## PdNiCuSn (space group No. 47)
r²SCAN results
N(E) within ~0.2 eV of EF: 0.411 states/eV per atom
average electron speed at the Fermi level: 6.243 10⁵ m/s

## AuAg2S2 (space group No. 139)
LDA results
N(E) within ~0.2 eV of EF: 0.203 states/eV per atom

## Sc5Ag4Al (space group No. 123)
HSE06 results
N(E) within ~0.2 eV of EF: 0.529 states/eV per atom

## Co3Ni (space group P-6m2), +1% biaxial strain in the (0001) plane
PBEsol+SOC results
N(E) within ~0.2 eV of EF: 0.984 states/eV per atom
largest on-site spin moment: 1.641 μB
max. abs. orbital moment on a single atom: 0.073 μB